Compound & Symmetry & Case & Theory & Volume change [%] \\
\hline
AlB$_3$GaN$_5$ & R3m & at p = 20 GPa & r2SCAN meta-GGA & -6.245 \\
SrCaPt3Zn & R3m & at 15 GPa & r2SCAN meta-GGA & -9.736 \\
CuAu-ordered AlCuS$_2$ & - & at p = 9 GPa & r2SCAN meta-GGA & -7.937 \\
bromellite (BeO) & - & at p = 2 GPa & r2SCAN meta-GGA & -0.887 \\
tetragonal CHN & - & at p = 1.5 GPa & HSE06+D3 & -14.80 \\
AsIn$_4$P$_2$Sb & P3m1 & at p = 4 GPa & r2SCAN meta-GGA & -5.921 \\
InAl2N3 & P-3m1 & at 6 GPa & r2SCAN meta-GGA & -2.345 \\
AsBi$_2$Mg$_4$O$_{12}$P & Amm2 & at p = 1.5 GPa & r2SCAN meta-GGA & -1.595 \\
Al$_4$GaN$_5$ & I4/m & at p = 16 GPa & r2SCAN meta-GGA & -5.149 \\
La$_6$MoO$_{12}$ & R-3 & at p = 6 GPa & r2SCAN meta-GGA & -4.101 \\
wurtzite BeTe & P6$_3$mc & at p = 2 GPa & r2SCAN meta-GGA & -3.114 \\
C$_2$Ge$_2$Si$_3$ & R3m & at p = 6 GPa & r2SCAN meta-GGA & -4.571 \\
Cl$_6$LiRbSn & P312 & at p = 4 GPa & r2SCAN meta-GGA & -16.64 \\
3R-S$_2$W & R3m & at p = 0.5 GPa & r2SCAN+D3(BJ) & -1.079 \\
As$_3$Ga$_5$N$_2$ & R3m & at p = 12 GPa & r2SCAN meta-GGA & -9.908 \\
Ga5As4Sb & R3m & at 6 GPa & r2SCAN meta-GGA & -7.264 \\